DFT results

Task: estimate the HSE06 result for Na3Ag5Br8 (R-3m).
Answer: calculated band gap 2.52 eV

Task: estimate the HSE06 result for PbNiIO₆ (P312, No. 149).
Answer: calculated band gap 1.70 eV

Task: estimate the HSE06 result for CsTlCeF6 (P312).
Answer: calculated band gap 3.71 eV

Q: What does HSE06 give for Ni4TiS4 (I-42m)?
A: The calculated band gap is 1.09 eV.

Q: What does HSE06 give for RuOClF (Imm2)?
A: The calculated band gap is 2.22 eV.

Q: What does HSE06 give for BiNiO(AsO₄) (P-1, No. 2)?
A: The calculated band gap is 4.40 eV.

Q: What does r²SCAN give for Sr₂Ir₄GeAs₃ (P-4m2, No. 115)?
A: The calculated band gap is 0.00 eV.

Q: What does HSE06 give for LiBaLaTeO₆ (F-43m, No. 216)?
A: The calculated band gap is 5.34 eV.